Ag3(NO3)2(N3) (Cmc21), holes in the valence band / HSE06 + spin-orbit coupling / highest power factor over relaxation time (300 K): 14 ×10¹⁰ W/(m K² s) / highest power factor over relaxation time (600 K): 24 ×10¹⁰ W/(m K² s) / highest power factor over relaxation time (900 K): 26 ×10¹⁰ W/(m K² s)
BiScTeO6 (P-31c), electrons / HSE06 + spin-orbit coupling / highest power factor over relaxation time (300 K): 11 ×10¹⁰ W/(m K² s) / highest power factor over relaxation time (600 K): 25 ×10¹⁰ W/(m K² s) / highest power factor over relaxation time (900 K): 32 ×10¹⁰ W/(m K² s)
yttrium scandate (YScO3) (R-3), holes in the valence band / HSE06 + spin-orbit coupling / highest power factor over relaxation time (300 K): 41 ×10¹⁰ W/(m K² s) / highest power factor over relaxation time (600 K): 45 ×10¹⁰ W/(m K² s) / highest power factor over relaxation time (900 K): 45 ×10¹⁰ W/(m K² s)
BaGaAlS4 (P4/nbm), negative charge carriers (e⁻) / HSE06 + spin-orbit coupling / highest power factor over relaxation time (300 K): 2.7 ×10¹⁰ W/(m K² s) / highest power factor over relaxation time (600 K): 8.6 ×10¹⁰ W/(m K² s) / highest power factor over relaxation time (900 K): 17 ×10¹⁰ W/(m K² s)
tetragonal CsPb2Cl5, negative charge carriers (e⁻) / HSE06 + spin-orbit coupling / highest power factor over relaxation time (300 K): 6.8 ×10¹⁰ W/(m K² s) / highest power factor over relaxation time (600 K): 17 ×10¹⁰ W/(m K² s) / highest power factor over relaxation time (900 K): 22 ×10¹⁰ W/(m K² s)
Sr3Te4O11 (P-1), holes in the valence band / HSE06 + spin-orbit coupling / highest power factor over relaxation time (300 K): 7.8 ×10¹⁰ W/(m K² s) / highest power factor over relaxation time (600 K): 8.5 ×10¹⁰ W/(m K² s) / highest power factor over relaxation time (900 K): 7.1 ×10¹⁰ W/(m K² s)
AgZn2F5 (Cmcm), holes in the valence band / HSE06 + spin-orbit coupling / highest power factor over relaxation time (300 K): 19 ×10¹⁰ W/(m K² s) / highest power factor over relaxation time (600 K): 27 ×10¹⁰ W/(m K² s) / highest power factor over relaxation time (900 K): 30 ×10¹⁰ W/(m K² s)
MgHg2Se2S (Cmc21), holes / r²SCAN + spin-orbit coupling (remark: The undoped crystal's own electrons and holes change the coefficient by 10 μV/K or more up to 10¹⁸ per cm³ at 900 K, and the second set's often at heavier doping and lower temperature too. Those values hang on the gap, and on giving electrons and holes the same relaxation time. r2SCAN usually makes a gap too narrow. HSE06 gives these bands a gap of 1.21 eV) / highest power factor over relaxation time (300 K): 6.1 ×10¹⁰ W/(m K² s) / highest power factor over relaxation time (600 K): 20 ×10¹⁰ W/(m K² s) / highest power factor over relaxation time (900 K): 36 ×10¹⁰ W/(m K² s)
BaPt4As6 (C2/c), holes / r²SCAN + spin-orbit coupling (remark: The undoped crystal's own electrons and holes change the coefficient by 10 μV/K or more up to 10¹⁸ per cm³ at 600 K and up to 10¹⁹ at 900 K, and the second set's often at heavier doping and lower temperature too. Those values, of which some even have their sign reversed, hang on the gap, and on giving electrons and holes the same relaxation time. r2SCAN usually makes a gap too narrow. HSE06 gives these bands a gap of 0.64 eV) / highest power factor over relaxation time (with a coefficient of at least 100 microvolt per K, 300 K): 14 ×10¹⁰ W/(m K² s)
K2U2O7 (P21/c), holes / HSE06 + spin-orbit coupling / highest power factor over relaxation time (300 K): 6.6 ×10¹⁰ W/(m K² s) / highest power factor over relaxation time (600 K): 12 ×10¹⁰ W/(m K² s) / highest power factor over relaxation time (900 K): 14 ×10¹⁰ W/(m K² s)
LiBNH5 (Pbca), holes / HSE06 + spin-orbit coupling / highest power factor over relaxation time (300 K): 19 ×10¹⁰ W/(m K² s) / highest power factor over relaxation time (600 K): 32 ×10¹⁰ W/(m K² s) / highest power factor over relaxation time (900 K): 41 ×10¹⁰ W/(m K² s)
Ca3BiSb (Pmmn), negative charge carriers (e⁻) / r²SCAN + spin-orbit coupling (remark: The undoped crystal's own electrons and holes change the coefficient by 10 μV/K or more up to 10¹⁸ per cm³ at 600 K and up to 10¹⁹ at 900 K, and the second set's often at heavier doping and lower temperature too. Those values hang on the gap, and on giving electrons and holes the same relaxation time. r2SCAN usually makes a gap too narrow. HSE06 gives these bands a gap of 0.82 eV) / highest power factor over relaxation time (300 K): 17 ×10¹⁰ W/(m K² s) / highest power factor over relaxation time (600 K): 34 ×10¹⁰ W/(m K² s) / highest power factor over relaxation time (900 K): 48 ×10¹⁰ W/(m K² s)